Calculated properties

Formula & Space group & System & Functional & Remark & Result \\
\hline
AgAuCs$_{2}$Te$_{2}$ & P$\bar{6}$m2 & - & HSE06 hybrid DFT & - & average volume per atom 37.6 Å3/atom \\
Co$_{5}$W & P$\bar{6}$2m & on the lattice of CuCo5 & HSE06 hybrid DFT & - & theoretical E$_{gap}$ 0.00 eV \\
MoS$_{4}$Zr & Pm & +3% biaxial strain in the (001) plane & GFN1-xTB (tight binding) & doubtful: it relaxed to a cell whose proportions differ from the given one's by over 8% & density of states N(E) averaged over approximately E$_{F}$ ± 0.2 eV 0.541 states/eV per atom; energy relative to the unstrained structure 17.59 meV/atom; average in-plane stress (tensile positive) 4.595 GPa \\
TaNb5C6 & P-6 & - & DFT (PBEsol) & - & S-wave velocity of the polycrystalline material 3.239 km/s; Debye temperature from elastic wave velocities 474.5 K \\
Ba$_{2}$SiO$_{4}$ (barium orthosilicate) & P2$_{1}$/m & - & WC & - & theoretical E$_{gap}$ 4.41 eV \\
AgAl$_{5}$Ga$_{2}$ & Fmmm & - & LDA (VWN) & - & density of states N(E) averaged over approximately E$_{F}$ ± 0.2 eV 0.329 states/eV per atom \\
B4P3Sb & P3m1 & +0.5% uniaxial strain along [1-100] & PET-OMat-S (machine-learned potential) & - & lowest zone-center optical phonon frequency (negative if imaginary) 97.01 cm-1 \\
H$_{6}$LaNaRu & F$\bar{4}$3m & - & DFT-LDA & - & mean electronic dielectric constant ε$_{∞}$ 5.542; mean long-wavelength refractive index 2.354; extraordinary minus ordinary refractive index 0.000 \\
Ag$_{2}$BMg$_{2}$Pt$_{4}$ & I4/mmm & - & PET-OMAD-S (machine-learned potential) & - & formation energy -0.48 eV per atom \\
Ca$_{2}$SeTe$_{3}$Zn$_{2}$ & Cm & - & HSE06 hybrid DFT & - & theoretical minimum direct band gap 1.865 eV; hole effective mass m$_{h}$* harmonically averaged over directions 0.656 m₀ \\
C$_{2}$Si$_{5}$Sn & Amm2 & - & PET-OMAD-S (machine-learned potential) & - & Hill-averaged shear modulus G$_{H}$ 39.68 GPa; Young's modulus (Voigt–Reuss–Hill average) 105.7 GPa; VRH Poisson's ratio 0.331; theoretical Vickers hardness (H$_{v}$, empirical model) 5.992 GPa; speed of sound (longitudinal, polycrystalline) 6.499 km/s; S-wave velocity of the polycrystalline material 3.264 km/s \\
Si$_{3}$Sn$_{5}$ & P$\bar{4}$3m & - & SOGGA & - & K$_{0}$ 57 GPa \\
CFe$_{2}$Si$_{2}$Y$_{2}$ & C2/m & at 1.5 GPa & r2SCAN meta-GGA & - & average volume per atom 15.1 Å3/atom \\
L12 titanium trialuminide & - & - & PET-MAD-S 1.6 (machine-learned potential) & - & lowest zone-center optical phonon frequency (negative if imaginary) 275.6 cm-1 \\
Ge$_{3}$Si$_{3}$Sn$_{2}$ & Cm & - & evGW0@r²SCAN & - & theoretical E$_{gap}$ 0.74 eV \\
Pt$_{2}$SrZr & P4/mmm & - & DFT (PBEsol) & without LO-TO splitting & highest optical phonon frequency at Γ 193 cm-1 \\
AlBBe & F$\bar{4}$3m & - & r2SCAN meta-GGA & - & average volume per atom 10.1 Å3/atom \\
D022 vanadium trialuminide & - & +2.25% shear strain between [100] and [001] & r²SCAN+rVV10 & - & density of states N(E) averaged over approximately E$_{F}$ ± 0.2 eV 0.215 states/eV per atom; Fermi velocity averaged over the Fermi surface 2.028 10⁵ m/s \\
Cd$_{4}$Hg$_{2}$SeTe$_{5}$ & P3m1 & - & DFT (PBEsol) & - & lowest zone-center optical phonon frequency (negative if imaginary) 15.80 cm-1 \\
LaMo$_{2}$N$_{6}$Y & Amm2 & -2.25% biaxial strain in the (010) plane & DFT (PBEsol) & - & lowest zone-center optical phonon frequency (negative if imaginary) 88.09 cm-1 \\
Cd2Zn4Se4STe & P1 & - & r2SCAN meta-GGA & - & electron band mass 0.13 m₀ \\
Cd2ZnS2Te & Imm2 & - & Stillinger-Weber (force field) & - & K$_{0}$ 65 GPa \\
K2TeSOF4 & Cm & - & WC & doubtful: it includes the strain energy of another functional's geometry & formation energy -1.87 eV per atom \\
CaCdF$_{4}$ & Pmmn & 2 + 2 superlattice & DFT (PBEsol) & - & average volume per atom 13.2 Å3/atom \\
CaClSeTl & R3m & - & DFT-LDA & without LO-TO splitting & highest optical phonon frequency at Γ 230 cm-1 \\
Sc$_{3}$SiTe$_{2}$ & C2/m & - & r²SCAN+SOC & - & density of states N(E) averaged over approximately E$_{F}$ ± 0.4 eV 0.406 states/eV per atom \\
AsNb$_{2}$P & Pmc2$_{1}$ & - & r²SCAN+SOC & - & average volume per atom 17.3 Å3/atom \\
BeCd$_{3}$Te$_{4}$ & Cm & - & DFT (PBEsol) & - & S-wave velocity of the polycrystalline material 1.705 km/s; Debye temperature from elastic wave velocities 181.4 K \\
YAgSe2 & C2/m & - & r²SCAN+D3(BJ)-ATM & - & mean electronic dielectric constant ε$_{∞}$ 6.955; mean long-wavelength refractive index 2.637 \\
AgNiPt$_{8}$ & P2/m & - & r2SCAN meta-GGA & - & net magnetic moment μ 0.21 Bohr magnetons per atom \\
AlAsPSc & R3m & -0.5% biaxial strain in the (11-20) plane & DFT-LDA & - & energy relative to the unstrained structure 0.399 meV/atom; average in-plane stress (tensile positive) -0.542 GPa \\
Au2ZnGeS3Te & Cm & - & r2SCAN meta-GGA & doubtful: the gap is so narrow that the bands may be crossed or inverted & theoretical minimum direct band gap 0.260 eV \\